1. β-SbO$_{2}$: diffusion Monte Carlo on cohesion (with LDA's fixed nodes) atomisation energy per atom calculated with diffusion QMC 4.28 eV/atom [experimental value: SbO2 (phase not stated): cohesive energy 4.1853 eV per atom (0 K)]
2. Sc$_{2}$CCl$_{2}$ (R$\bar{3}$m, rhombohedral): diffusion Monte Carlo on cohesion (with LDA's fixed nodes) atomisation energy per atom calculated with diffusion QMC 5.40 eV/atom
3. Te$_{2}$S (C2, monoclinic): diffusion Monte Carlo on cohesion (with LDA's fixed nodes) atomisation energy per atom calculated with diffusion QMC 2.43 eV/atom
4. two-layer pseudowollastonite (CaSiO$_{3}$) (C2/c, monoclinic): diffusion Monte Carlo on cohesion (with LDA's fixed nodes) atomisation energy per atom calculated with diffusion QMC 6.26 eV/atom
5. CaCl2F8 (P4/mcc): diffusion Monte Carlo on cohesion (with LDA's fixed nodes) atomisation energy per atom calculated with diffusion QMC 2.40 eV/atom
6. As$_{2}$Se$_{3}$ (P$\bar{3}$m1, trigonal): diffusion Monte Carlo on cohesion (with LDA's fixed nodes) atomisation energy per atom calculated with diffusion QMC 2.71 eV/atom [experimental value: As2Se3 (phase not stated): cohesive energy 2.93 eV per atom (heats of formation)]
7. 6H-perovskite Ba$_{3}$MgSb$_{2}$O$_{9}$: diffusion Monte Carlo on cohesion (with LDA's fixed nodes) atomisation energy per atom calculated with diffusion QMC 5.07 eV/atom
8. B$_{2}$O$_{3}$ (Fdd2, orthorhombic): diffusion Monte Carlo on cohesion (with LDA's fixed nodes) atomisation energy per atom calculated with diffusion QMC 6.65 eV/atom [experimental value: B2O3 (hexagonal, P3121): cohesive energy 6.4718 eV per atom (0 K)]
9. orthorhombic BaSi2 (Pnma): diffusion Monte Carlo on cohesion (with LDA's fixed nodes) atomisation energy per atom calculated with diffusion QMC 4.16 eV/atom
10. IO$_{3}$ (C2/m, monoclinic): diffusion Monte Carlo on cohesion (with LDA's fixed nodes) atomisation energy per atom calculated with diffusion QMC 2.23 eV/atom
11. Li$_{2}$ZrBr$_{4}$Cl$_{2}$ (C2/m, monoclinic): diffusion Monte Carlo on cohesion (with LDA's fixed nodes) atomisation energy per atom calculated with diffusion QMC 3.78 eV/atom
12. ClF$_{5}$ (Pnma, orthorhombic): diffusion Monte Carlo on cohesion (with LDA's fixed nodes) atomisation energy per atom calculated with diffusion QMC 1.34 eV/atom
13. ZrP2S6 (P42/m): diffusion Monte Carlo on cohesion (with LDA's fixed nodes) atomisation energy per atom calculated with diffusion QMC 4.17 eV/atom
14. B1 BaS: diffusion Monte Carlo on cohesion (with LDA's fixed nodes) atomisation energy per atom calculated with diffusion QMC 4.83 eV/atom [experimental value: cohesive energy 226 kcal/mol (298 K)]
15. BaCN2 (I4/mcm): diffusion Monte Carlo on cohesion (with LDA's fixed nodes) atomisation energy per atom calculated with diffusion QMC 5.73 eV/atom
16. Y2OS2 (P21/c): diffusion Monte Carlo on cohesion (with LDA's fixed nodes) atomisation energy per atom calculated with diffusion QMC 6.43 eV/atom
17. high-temperature hexagonal BaAl$_{2}$O$_{4}$: diffusion Monte Carlo on cohesion (with LDA's fixed nodes) atomisation energy per atom calculated with diffusion QMC 6.21 eV/atom
18. CdClF (P2$_{1}$3, cubic): diffusion Monte Carlo on cohesion (with LDA's fixed nodes) atomisation energy per atom calculated with diffusion QMC 2.91 eV/atom
19. ordered BaSb$_{0.5}$As$_{0.5}$ (P2$_{1}$2$_{1}$2$_{1}$, orthorhombic): diffusion Monte Carlo on cohesion (with LDA's fixed nodes) atomisation energy per atom calculated with diffusion QMC 3.56 eV/atom
20. BaMg2P2 (P-3m1): diffusion Monte Carlo on cohesion (with LDA's fixed nodes) atomisation energy per atom calculated with diffusion QMC 3.48 eV/atom
21. orthorhombic perovskite ScAlO$_{3}$: diffusion Monte Carlo on cohesion (with LDA's fixed nodes) atomisation energy per atom calculated with diffusion QMC 6.74 eV/atom
22. BaBe2(BO3)2 (C2/m): diffusion Monte Carlo on cohesion (with LDA's fixed nodes) atomisation energy per atom calculated with diffusion QMC 6.43 eV/atom
23. Li$_{4}$SiS$_{4}$ (Pnma, orthorhombic): diffusion Monte Carlo on cohesion (with LDA's fixed nodes) atomisation energy per atom calculated with diffusion QMC 3.92 eV/atom
24. Ca$_{4}$SbAsO (P4/nmm, tetragonal): diffusion Monte Carlo on cohesion (with LDA's fixed nodes) atomisation energy per atom calculated with diffusion QMC 4.11 eV/atom
25. zinc-blende AlSb: diffusion Monte Carlo on cohesion (with LDA's fixed nodes) atomisation energy per atom calculated with diffusion QMC 3.30 eV/atom [experimental value: cohesive energy 3.52 eV per atom]
26. Ba$_{2}$H$_{2}$O (Pnma, orthorhombic): diffusion Monte Carlo on cohesion (with LDA's fixed nodes) atomisation energy per atom calculated with diffusion QMC 3.54 eV/atom